{"formula": "C2VZr", "sg": "R-3m", "xc": "PBEsol", "density of states within about 0.2 eV of the Fermi level [states/eV per atom]": 0.458, "mean Fermi velocity [10⁵ m/s]": 3.884}
{"formula": "cubic perovskite CaNbO3", "sg": "Pm-3m", "xc": "PBE", "density of states within about 0.2 eV of the Fermi level [states/eV per atom]": 0.248, "shear modulus (Hill average) [GPa]": 63.67, "Young's modulus (Hill average) [GPa]": 170.7, "elastic constant C11 [GPa]": 354.5, "elastic constant C12 [GPa]": 90.53, "elastic constant C44 [GPa]": 37.22}
{"formula": "FeCoB2", "sg": "Pmc21", "xc": "TPSS", "density of states within about 0.2 eV of the Fermi level [states/eV per atom]": 0.442, "spin polarisation near the Fermi level [%]": -58.72, "largest spin moment on one atom [μB]": 1.196}
{"formula": "NbP2Ta", "sg": "P3m1", "xc": "WC", "remark": "doubtful", "density of states within about 0.2 eV of the Fermi level [states/eV per atom]": 0.403}